Within transition-state theory on optB88-vdW//r2SCAN+rVV10, the reaction BuSH → SBu* + H* (by S-H scission, with the H going to the surface's O; BuSH = butanethiol) on (110)-oriented W with a (2×1) superstructure of O in threefold hollows (one O per two surface W atoms) (supercell area 1.13 nm², p_gas = 10 Pa) (remark: r2SCAN+rVV10 missed its lab check on sticking probabilities; with estimated vibrations) is found to have a log10 of the rate constant of the reaction from the adsorbed state in s⁻¹ (250 °C) of 9.5. The reaction [CHO2]* + Hf(NMe2)4 → NMe2* + [CHO2]Hf(NMe2)3 (Hf(NMe2)4 = tetrakis(dimethylamido)hafnium) at a full inhibitor layer of HCOOH (bound by HCOOH + NH2* → CHO2* + NH3; 4.3 per nm²), less one molecule per cell, on amorphous Si3N4 with 4.3 NH2 and 4.3 NH per nm² (1.16 nm² cell, gas at 10 Pa) was studied in transition-state theory on HSE06-D3(BJ)//r2SCAN+rVV10 (remark: not checked against measurements; an unconfirmed saddle; its edge-sharing tetrahedra may be unusually reactive; one patch of a glass that a learned potential made; the slab has a lower form; with estimated vibrations), where its log10 of the rate constant of the reaction from the adsorbed state in s⁻¹ (250 °C) equals 2.1. The reaction HfCp2Cl2 → Hf(C5H5)2Cl* + Cl* (HfCp2Cl2 = dichlorobis(cyclopentadienyl)hafnium) on amorphous HfO2 with 6.7 OH/nm² (supercell area 1.19 nm², p_gas = 10 Pa) was studied in transition-state theory on ωB97M-V//r2SCAN+rVV10 (remark: r2SCAN+rVV10 missed its lab check on sticking probabilities; a lower path may exist; one patch of a glass that a learned potential made), where its log10 of the rate constant of the reaction from the adsorbed state in s⁻¹ (250 °C) equals 5.7. The reaction CoCp(CO)2 → Co(CO)2* + C5H5* (CoCp(CO)2 = dicarbonyl(cyclopentadienyl)cobalt) on amorphous Al2O3 with 7.2 OH per nm² (1.11 nm² cell, gas at 10 Pa) was studied in transition-state theory on optB88-vdW//r2SCAN+rVV10 (remark: r2SCAN+rVV10 missed its lab check on sticking probabilities; a higher saddle may lie on the way; includes a surface proton's move; one patch of a glass that a learned potential made; other bonds change too; the saddle covers only part of the step; the slab has a lower form; with estimated vibrations), where its log10 of the rate constant of the reaction from the adsorbed state in s⁻¹ (250 °C) equals -7.7. The reaction Ru(tmm)(CO)3 → Ru(tmm)(CO)2* + CO (Ru(tmm)(CO)3 = tricarbonyl(trimethylenemethane)ruthenium) at a full inhibitor layer of trimethoxy(propyl)silane (bound by Si(nPr)(OMe)3 + H* → SiC5H13O2* + CH4O; 2.8 per nm²) on amorphous SiO2 with 4.1 OH/nm² (supercell area 1.45 nm², p_gas = 10 Pa) was studied in transition-state theory on ωB97M-V//r2SCAN+rVV10 (remark: not checked against measurements; a structure isn't fully relaxed; from a constrained structure, not a true saddle; one patch of a glass that a learned potential made; the slab has a lower form; with estimated vibrations), where its log10 of the rate constant of the reaction from the adsorbed state in s⁻¹ (250 °C) equals -49.0. Within transition-state theory on optB88-vdW//r2SCAN+rVV10, the reaction O-H* + RuCpEt(CO)2 → O-Ru(C5H5)(CO)2* + C2H6 (RuCpEt(CO)2 = dicarbonyl(cyclopentadienyl)(ethyl)ruthenium) on TiN(111) surface with a full O monolayer at bulk-continuation N sites, one in three O present as O-H (supercell area 0.93 nm², p_gas = 10 Pa) (remark: r2SCAN+rVV10 missed its lab check on sticking probabilities; with estimated vibrations) is found to have a log10 of the rate constant of the reaction from the adsorbed state in s⁻¹ (250 °C) of -11.3. Within transition-state theory on rev-vdW-DF2//r2SCAN+rVV10, the reaction HfCl4 → HfCl3* + Cl* at a full inhibitor layer of butylphosphonic acid (bound by BuPO3H2 → PC4H10O3* + ½ H2; 5.9 per nm²), less one molecule per cell, on bare Mo(110) (1.54 nm² cell, gas at 10 Pa) (remark: not checked against measurements; a lower path may exist; an unconfirmed saddle; the reference layer relaxed to a lower form; the top may be a constrained point on the way into the layer; with estimated vibrations) is found to have a log10 of the rate constant of the reaction from the adsorbed state in s⁻¹ (250 °C) of -6.7. Within transition-state theory on rev-vdW-DF2//r2SCAN+rVV10, the reaction RuCpEt(CO)2 → Ru(C5H5)Et(CO)* + CO* (RuCpEt(CO)2 = dicarbonyl(cyclopentadienyl)(ethyl)ruthenium) at a full inhibitor layer of acetylacetone (enol) (bound by Hacac → C5H7O2* + ½ H2; 2.5 per nm²), less one molecule per cell, on bare Ru(0001) (1.57 nm² cell, gas at 10 Pa) (remark: not checked against measurements; from a constrained structure, not a true saddle; the top may be a constrained point on the way into the layer; with estimated vibrations) is found to have a log10 of the rate constant of the reaction from the adsorbed state in s⁻¹ (250 °C) of 5.3. Within transition-state theory on ωB97M-V//r2SCAN+rVV10, the reaction O-[C3H9Si]* + Ru(EtCp)2 → O-Ru(EtCp)* + [C3H9Si]EtCp (Ru(EtCp)2 = bis(ethylcyclopentadienyl)ruthenium) at a full inhibitor layer of (dimethylamino)trimethylsilane (bound by SiMe3(NMe2) + H* → SiC3H9* + C2H7N; 3.0 per nm²), less one molecule per cell, on hydroxylated monoclinic ZrO2(-111), with 4.5 bridging OH per nm² (1.33 nm² cell, gas at 10 Pa) (remark: not checked against measurements; from a constrained structure, not a true saddle; with estimated vibrations) is found to have a log10 of the rate constant of the reaction from the adsorbed state in s⁻¹ (250 °C) of -43.8. The reaction BuPO3H2 → O2P(OH)Bu* + H* (by O-H scission; BuPO3H2 = butylphosphonic acid) on amorphous TiO2 with 4.1 OH/nm² (supercell area 1.46 nm², p_gas = 10 Pa) was studied in transition-state theory on optB88-vdW//r2SCAN+rVV10 (remark: r2SCAN+rVV10 missed its lab check on sticking probabilities; one patch of a glass that a learned potential made), where its log10 of the rate constant of the reaction from the adsorbed state in s⁻¹ (250 °C) equals 10.0. Within transition-state theory on rev-vdW-DF2//r2SCAN+rVV10, the reaction Hf(NMe2)4 → HfC8H24N4(H2)* (in which the surface's O-H bond parts, with what it took from the surface in brackets; Hf(NMe2)4 = tetrakis(dimethylamido)hafnium) at a full inhibitor layer of bis(dimethylamino)dimethylsilane (bound by SiMe2(NMe2)2 + H* → SiC4H12N* + C2H7N; 3.1 per nm²), less one molecule per cell, on amorphous Ta2O5 with 4.7 OH per nm² (1.27 nm² cell, gas at 10 Pa) (remark: not checked against measurements; a lower path may exist; from a constrained structure, not a true saddle; one patch of a glass that a learned potential made; the slab has a lower form; with estimated vibrations) is found to have a log10 of the rate constant of the reaction from the adsorbed state in s⁻¹ (250 °C) of -0.6.